Computed values

When the YScN₂(110) surface in No. 141 (9.9 Å slab) is calculated with HSE06, the valence band maximum below the vacuum level is 3.62 eV. When the (11-20) surface of CsAcSSe in R3m (8.9 Å film) is calculated with LAK (remark: doubtful: it includes the strain energy of another functional's geometry), the surface energy is 0.57 J/m2.